{"compound": "zirconium disilicide", "space_group": "Cmcm, orthorhombic", "system": "freestanding 0.55-nm-thick (001)-oriented thin film, conduction along [11̄0] at 300 K, 3 atomic planes thick", "method": "r²SCAN", "remark": "not checked against measurements", "width-normalised ballistic conductance for a chemical potential shift of -0.2 eV [G₀/nm]": 3.63, "width-normalised ballistic conductance for a chemical potential shift of -0.1 eV [G₀/nm]": 3.63, "width-normalised ballistic conductance for a chemical potential shift of +0.1 eV [G₀/nm]": 3.46, "width-normalised ballistic conductance for a chemical potential shift of +0.2 eV [G₀/nm]": 3.08}
{"compound": "scandium trialuminide", "space_group": "Pm3̄m, cubic", "system": "freestanding 1.3-nm-thick (110)-oriented thin film, conduction along [001] at 300 K, ordered array of 4.2 hydrogen adatoms per nm² on the upper face of 9 atomic layers ending in aluminum on both sides", "method": "r²SCAN", "remark": "not checked against measurements", "G_ball/W [G₀/nm]": 9.33, "Sharvin conductance per unit cross section GSh/A [×10¹⁵ S/m²]": 0.556, "(G_bal/A)/(G_bal/A)_bulk": 0.957, "(σ/τ)/(σ/τ)_bulk at equal constant τ": 0.649, "ballistic conductance normalised by that of the bare film for the same transport direction": 0.895}
{"compound": "Mo2N", "space_group": "I41/amd", "system": "free-standing 0.21 nm thick (100) film, 1 atomic layer, 300 K, current along [001]", "method": "r²SCAN", "remark": "not checked against measurements; magnetic here, unlike the bulk, perhaps spuriously", "G_ball/W [G₀/nm]": 3.02, "Sharvin conductance per unit cross section GSh/A [×10¹⁵ S/m²]": 1.10, "(G_bal/A)/(G_bal/A)_bulk": 1.29, "(σ/τ)/(σ/τ)_bulk at equal constant τ": 1.15, "percentage of ballistic conductance from the spin channel that dominates transport [%]": 50}
{"compound": "rhenium", "space_group": "P6₃/mmc, hexagonal", "system": "freestanding 0.89-nm-thick (0001)-oriented thin film, conduction along [112̄0] at 300 K, 4 atomic planes thick", "method": "r²SCAN", "remark": "not checked against measurements", "width-normalised ballistic conductance for a chemical potential shift of -0.2 eV [G₀/nm]": 15.9, "width-normalised ballistic conductance for a chemical potential shift of -0.1 eV [G₀/nm]": 15.2, "width-normalised ballistic conductance for a chemical potential shift of +0.1 eV [G₀/nm]": 12.1, "width-normalised ballistic conductance for a chemical potential shift of +0.2 eV [G₀/nm]": 11.9}
{"compound": "Pd2Al3", "space_group": "P-3m1", "system": "free-standing 3 nm thick (10-10) film, 25 atomic layers, both faces Al-terminated, 300 K, current along [0001]", "method": "PBEsol + non-self-consistent spin-orbit coupling on rescaled r²SCAN geometries", "remark": "not checked against measurements", "width-normalised ballistic conductance for a chemical potential shift of -0.2 eV [G₀/nm]": 14.2, "width-normalised ballistic conductance for a chemical potential shift of -0.1 eV [G₀/nm]": 13.2, "width-normalised ballistic conductance for a chemical potential shift of +0.1 eV [G₀/nm]": 13.0, "width-normalised ballistic conductance for a chemical potential shift of +0.2 eV [G₀/nm]": 13.2}
{"compound": "titanium aluminide", "space_group": "P4/mmm, tetragonal", "system": "freestanding 1.27-nm-thick (110)-oriented thin film, Miller indices of the four-atom cell, 9-layer slab, Al-terminated on both sides, 300 K, transport along [11̄0]", "method": "r²SCAN", "remark": "not checked against measurements; a lower magnetic state may have been missed", "width-normalised ballistic conductance for a chemical potential shift of -0.2 eV [G₀/nm]": 11.8, "width-normalised ballistic conductance for a chemical potential shift of -0.1 eV [G₀/nm]": 10.9, "width-normalised ballistic conductance for a chemical potential shift of +0.1 eV [G₀/nm]": 11.1, "width-normalised ballistic conductance for a chemical potential shift of +0.2 eV [G₀/nm]": 11.3}
{"compound": "OsAl", "space_group": "Pm3̄m, cubic", "system": "freestanding 3.15-nm-thick (100)-oriented thin film, 21 atomic layers, Al-terminated on both sides, T = 300 K, transport along [011]", "method": "PBEsol + non-self-consistent spin-orbit coupling on rescaled r²SCAN geometries", "remark": "not checked against measurements", "G_ball/W [G₀/nm]": 41.4, "Sharvin conductance per unit cross section GSh/A [×10¹⁵ S/m²]": 1.02, "(G_bal/A)/(G_bal/A)_bulk": 0.816, "(σ/τ)/(σ/τ)_bulk at equal constant τ": 0.782}
{"compound": "tungsten disilicide", "space_group": "I4/mmm, tetragonal", "system": "freestanding 2.95-nm-thick (110)-oriented thin film, conduction along [11̄0] at 300 K, 13 atomic planes thick", "method": "PBEsol + non-self-consistent spin-orbit coupling on rescaled r²SCAN geometries", "remark": "not checked against measurements", "width-normalised ballistic conductance for a chemical potential shift of -0.2 eV [G₀/nm]": 10.3, "width-normalised ballistic conductance for a chemical potential shift of -0.1 eV [G₀/nm]": 9.06, "width-normalised ballistic conductance for a chemical potential shift of +0.1 eV [G₀/nm]": 10.4, "width-normalised ballistic conductance for a chemical potential shift of +0.2 eV [G₀/nm]": 10.4}
{"compound": "cobalt", "space_group": "P6₃/mmc, hexagonal", "system": "freestanding 0.79-nm-thick (0001)-oriented thin film, 4 atomic planes, ordered array of 9.6 O adatoms per nm² on the upper surface, at 300 K, current flow in the [11̄00] direction", "method": "RPBE on rescaled PBEsol geometries", "remark": "not checked against measurements", "width-normalised ballistic conductance for a chemical potential shift of -0.2 eV [G₀/nm]": 9.44, "width-normalised ballistic conductance for a chemical potential shift of -0.1 eV [G₀/nm]": 9.11, "width-normalised ballistic conductance for a chemical potential shift of +0.1 eV [G₀/nm]": 9.51, "width-normalised ballistic conductance for a chemical potential shift of +0.2 eV [G₀/nm]": 10.0}
{"compound": "Ru2Al3", "space_group": "I4/mmm", "system": "free-standing 0.44 nm thick (110) film, 2 atomic layers, 300 K, current along [1-10]", "method": "PBEsol + non-self-consistent spin-orbit coupling on rescaled r²SCAN geometries", "remark": "not checked against measurements; functionals differ widely on its moments", "G_ball/W [G₀/nm]": 4.15, "Sharvin conductance per unit cross section GSh/A [×10¹⁵ S/m²]": 0.739, "(G_bal/A)/(G_bal/A)_bulk": 1.45, "(σ/τ)/(σ/τ)_bulk at equal constant τ": 0.995}
{"compound": "ScAl", "space_group": "Pm3̄m, cubic", "system": "freestanding 4.06-nm-thick (110)-oriented thin film, conduction along [001] at 300 K, 17 atomic planes thick", "method": "r²SCAN", "remark": "not checked against measurements", "G_ball/W [G₀/nm]": 19.3, "Sharvin conductance per unit cross section GSh/A [×10¹⁵ S/m²]": 0.369, "(G_bal/A)/(G_bal/A)_bulk": 0.972, "(σ/τ)/(σ/τ)_bulk at equal constant τ": 0.882}
{"compound": "ditantalum silicide", "space_group": "I4/mcm, tetragonal", "system": "freestanding 0.29-nm-thick (110)-oriented thin film, 3-atomic-layer slab, both surfaces Ta-terminated, unrelaxed spacing of 0.75 Å to the subsurface Si layer, T = 300 K, transport along [11̄1̄]", "method": "PBEsol + non-self-consistent spin-orbit coupling on rescaled r²SCAN geometries", "remark": "not checked against measurements; the relaxation wasn't fully converged; functionals differ widely on its moments", "G_ball/W [G₀/nm]": 4.24, "Sharvin conductance per unit cross section GSh/A [×10¹⁵ S/m²]": 1.13, "(G_bal/A)/(G_bal/A)_bulk": 3.84, "(σ/τ)/(σ/τ)_bulk at equal constant τ": 4.10}